Simulation summary

We ran DFT (r2SCAN) on an In atom (bonded to 6 O and 1 H; to 6 O without the defect; 2.35 Å from the defect) at interstitial H (charge -1; as H on metal; nearest metals Zn at 1.6 Å, In at 2.4 Å, Ga at 2.9 Å, In at 3.0 Å and In at 3.0 Å) in amorphous In-Ga-Zn oxide (In:Ga:Zn = 4:1:1) (remark: not checked against measurements; a learned potential made the glass; usually not the lowest form at this charge; without the cell's charged background, about 0.2 eV higher per unit of positive charge; with the core hole its sign may differ) and found that its In 1s binding energy shift without final-state effects, relative to the In average in the defect-free film is -0.18 eV and its change in the atom's initial-state In 1s binding energy on introducing the defect is -0.17 eV. When an In atom (bonded to 5 O; 3.19 Å from the defect) at interstitial H (charge -1; as a hydroxyl; nearest metals Zn at 2.6 Å, Zn at 2.7 Å, Zn at 2.9 Å, Ga at 3.0 Å and In at 3.2 Å) in In-Ga-Zn oxide (amorphous, 1:3:6 metal atomic ratio) is calculated with DFT (r2SCAN) (remark: not checked against measurements; a learned potential made the glass; it may ionize in a larger cell; metals trap two of the electrons, and in HSE06 such forms are almost never as stable as charge +1; without the cell's charged background, about 0.2 eV higher per unit of positive charge; with the core hole its sign may differ), the In 1s binding energy shift without final-state effects, relative to the In average in the defect-free film is -0.17 eV and the change in the atom's initial-state In 1s binding energy on introducing the defect is 0.06 eV. We ran DFT (r2SCAN) on an In atom (bonded to 4 O; 3.17 Å from the defect) at an O vacancy holding two H (charge 0; as two H on metals; the missing O was bonded to 4 In; nearest metals In at 1.9 Å, In at 2.1 Å, In at 2.4 Å, In at 2.6 Å and In at 3.4 Å) in a-InZnO (In:Zn = 2:1) (remark: not checked against measurements; a learned potential made the glass; with the core hole its sign may differ) and found that its In 1s binding energy shift without final-state effects, relative to the In average in the defect-free film is 0.55 eV and its change in the atom's initial-state In 1s binding energy on introducing the defect is -0.10 eV. When an In atom (bonded to 5 O and 1 H; to 6 O without the defect; 2.03 Å from the defect) at an O vacancy holding one H (charge -1; as H on metal; the missing O was bonded to 2 In and 2 Ga; nearest metals In at 1.9 Å, Ga at 2.1 Å, In at 2.2 Å, Ga at 2.3 Å and Ga at 3.4 Å) in a-InGaO (In:Ga = 2:1) is calculated with DFT (r2SCAN) (remark: not checked against measurements; a learned potential made the glass; it may ionize in a larger cell; metals trap two of the electrons, and in HSE06 such forms are almost never as stable as charge +1; includes a lasting rearrangement of the glass; without the cell's charged background, about 0.2 eV higher per unit of positive charge; with the core hole its sign may differ), the In 1s binding energy shift without final-state effects, relative to the In average in the defect-free film is 0.28 eV and the change in the atom's initial-state In 1s binding energy on introducing the defect is 0.44 eV. When an In atom (bonded to 5 O; 2.98 Å from the defect) at interstitial H (charge -1; as H on metal; nearest metals Zn at 1.6 Å, Zn at 1.7 Å, In at 3.0 Å, Zn at 3.0 Å and In at 3.1 Å) in amorphous In-Zn oxide (In:Zn = 1:3) is calculated with DFT (r2SCAN) (remark: not checked against measurements; a learned potential made the glass; the structure isn't a minimum in HSE06; usually not the lowest form at this charge; without the cell's charged background, about 0.2 eV higher per unit of positive charge; with the core hole its sign may differ), the In 1s binding energy shift without final-state effects, relative to the In average in the defect-free film is -0.36 eV and the change in the atom's initial-state In 1s binding energy on introducing the defect is -0.02 eV. When an In atom (bonded to 6 O; 2.53 Å from the defect) at interstitial H (charge +1; as a hydroxyl; nearest metals Zn at 2.4 Å, Zn at 2.4 Å, In at 2.5 Å, In at 2.6 Å and In at 2.7 Å) in In-Ga-Zn oxide (amorphous, 2:1:3 metal atomic ratio) is calculated with DFT (r2SCAN) (remark: not checked against measurements; a learned potential made the glass; without the cell's charged background, about 0.2 eV higher per unit of positive charge; with the core hole its sign may differ), the In 1s binding energy shift without final-state effects, relative to the In average in the defect-free film is 0.02 eV and the change in the atom's initial-state In 1s binding energy on introducing the defect is 0.25 eV. When an In atom (bonded to 6 O; 3.16 Å from the defect) at an O vacancy holding two H (charge 0; as two H on metals; the missing O was bonded to 2 In and 2 Ga; nearest metals Ga at 1.6 Å, Ga at 1.9 Å, In at 2.9 Å, In at 3.4 Å and In at 3.5 Å) in In-Ga-Zn oxide (amorphous, 3:2:1 metal atomic ratio) is calculated with DFT (r2SCAN) (remark: not checked against measurements; a learned potential made the glass; includes a lasting rearrangement of the glass; with the core hole its sign may differ), the In 1s binding energy shift without final-state effects, relative to the In average in the defect-free film is 0.69 eV and the change in the atom's initial-state In 1s binding energy on introducing the defect is 0.30 eV.